Simulation summary

Within ωB97M-V/SMD//B3LYP-D4 with no outer waters, the complex ion [Ru(NH3)3(H2O)4]⁴⁺ dissolved in water (capped trigonal prism, S = 0) is found to have a smallest Ru–ammine Wiberg bond order of 0.56, a maximum ruthenium-ammonia Wiberg bond order of 0.65, a min. Ru–O(aqua) Wiberg bond order (WBO) of 0.30 and a maximum Ru–OH₂ Wiberg bond index of 0.40.